* Ga adatom on a freestanding 2H-MoTe2 monolayer: r2SCAN+rVV10 (remark: not checked against measurements) binding energy of the free neutral atom to the sheet (positive if bound) 1.40 eV
* an adatom of Cl on free-standing monolayer MoS2 (2H) under 4% biaxial tension: rev-vdW-DF2 (remark: not checked against measurements) binding energy of the free neutral atom to the sheet (positive if bound) 1.02 eV
* Ni_ads on the Se surface of free-standing monolayer 2H-MoSSe (Janus): rev-vdW-DF2 (remark: not checked against measurements) binding energy of the free neutral atom to the sheet (positive if bound) 2.91 eV